According to the mean of r²SCAN and BEEF-vdW, O2 on 1 ML Mo/W(110) at an oxygen coverage of 3/4 ML has an activation barrier for dissociation of O2 of 0.00 eV, an O2 adsorption energy (dissociative) of -6.83 eV and a WF before O2 adsorption of 6.04 eV.